Computed values

r²SCAN+rVV10 run on Pnma BaI2(001) on R-3c Al2O3(01-12), fit 2 finished: interface separation energy = 0.593 J m⁻², closest atomic contact across the interface = 2.72 Å, interface dipole Δ = -0.403 eV
r²SCAN+rVV10 run on Zr₂Ni(110) on an InSb(111)A substrate (remark: this method failed a lab check: work of separation) finished: interface separation energy = 2.55 J m⁻²
r²SCAN+rVV10 run on Si(100) on a BaSe₃(001) substrate finished: interface separation energy = 1.14 J m⁻², closest atomic contact across the interface = 2.33 Å, interface dipole Δ = -0.00391 eV
r²SCAN+rVV10 run on SrMnO₃(100) on a Cu₂ZnSnS₄(100) substrate finished: interface separation energy = 0.955 J m⁻², closest atomic contact across the interface = 1.89 Å, interface dipole Δ = 1.57 eV